Calculated properties

amorphous InGaZnO₄ (a-InGaZnO₄), O atom (neighbours Ga at 1.94 Å (which has 4 O), Zn at 1.98 Å (5 O), In at 2.16 Å (6 O), In at 2.17 Å (6 O); 2.43 Å from the defect) at interstitial H (charge -1; as H on metal; nearest metals Ga at 1.6 Å, Zn at 1.8 Å, Ga at 2.9 Å, In at 3.0 Å and Ga at 3.2 Å) by LAK on r²SCAN geometries (remark: such values missed their lab check; a learned potential made the glass; usually not the lowest form at this charge) -> quadrupole coupling C_Q of ¹⁷O 2.34 MHz, field-gradient asymmetry η 0.66